DFT results

Within LAK on r²SCAN geometries, a hydroxyl's H at an O vacancy holding two H (charge +2) in amorphous In-Ga-Zn oxide (In:Ga:Zn = 2:1:1) (remark: such values missed their lab check, which had only other elements; a learned potential made the glass; some sites include a lasting rearrangement of the glass) is found to have a ²H C_Q magnitude (mean of 8 sites) of 0.238 MHz, a lowest absolute value of C_Q(²H) across 8 sites of 0.174 MHz, a max. absolute ²H QCC (C_Q, 8 sites) of 0.291 MHz and a 1σ spread in the magnitude of C_Q(²H) across 8 sites of 0.043 MHz. An H on metal at an O vacancy holding one H (charge -1; with two electrons trapped on metals) in amorphous InGaZnO4 of low density (5.53 g/cm³) was studied in HSE06 on r²SCAN geometries (remark: such values missed their lab check, which had only other elements; a learned potential made the glass; some sites may ionize in a larger cell; some sites aren't minima in HSE06; some sites include a lasting rearrangement of the glass; most sites are probably less stable than at charge +1), where its average of abs(C_Q) for hydrogen-2 over the 4 sites where it is bound to 1 In and 1 Zn equals 0.057 MHz and its ²H quadrupole coupling constant magnitude C_Q averaged over the 3 sites where the ²H bonds to 2 Zn equals 0.059 MHz. Within HSE06 on r²SCAN geometries, an H on metal at an O vacancy holding one H (charge -1; with two electrons trapped on metals) in amorphous In-Ga-O with In:Ga = 3:1 (remark: such values missed their lab check, which had only other elements; a learned potential made the glass; most sites may ionize in a larger cell; some sites aren't minima in HSE06; some sites include a lasting rearrangement of the glass; most sites are probably less stable than at charge +1) is found to have a ²H C_Q magnitude (mean of 18 sites) of 0.061 MHz, a lowest absolute value of C_Q(²H) across 18 sites of 0.026 MHz, a max. absolute ²H QCC (C_Q, 18 sites) of 0.096 MHz, a 1σ spread in the magnitude of C_Q(²H) across 18 sites of 0.020 MHz, a ²H quadrupole coupling constant magnitude C_Q averaged over the 5 sites where the ²H bonds to 2 In of 0.062 MHz and a ²H quadrupole coupling constant magnitude C_Q averaged over the 3 sites where the ²H bonds to 3 In of 0.029 MHz. An H on metal at interstitial H (charge -1) in amorphous Ga-Zn-O with Ga:Zn = 2:1 was studied in HSE06 on r²SCAN geometries (remark: such values missed their lab check, which had only other elements; a learned potential made the glass; some sites include a lasting rearrangement of the glass; most sites probably have a lower form), where its average of abs(C_Q) for hydrogen-2 over the 13 sites where it is bound to 1 Ga and 1 Zn equals 0.069 MHz and its ²H quadrupole coupling constant magnitude C_Q averaged over the 3 sites where the ²H bonds to 2 Zn equals 0.067 MHz. An H on metal at an O vacancy holding one H (charge -1; with two electrons trapped on metals) in amorphous In-Ga-Zn-O (In:Ga:Zn = 3:2:1) was studied in r2SCAN (remark: such values missed their lab check, which had only other elements; a learned potential made the glass; most sites may ionize in a larger cell; some sites include a lasting rearrangement of the glass; most sites are probably less stable than at charge +1), where its ²H quadrupole coupling constant magnitude C_Q averaged over the 5 sites where the ²H bonds to 1 In equals 0.058 MHz, its ²H quadrupole coupling constant magnitude C_Q averaged over the 5 sites where the ²H bonds to 2 In equals 0.054 MHz and its average of abs(C_Q) for hydrogen-2 over the 4 sites where it is bound to 1 In and 1 Ga equals 0.072 MHz.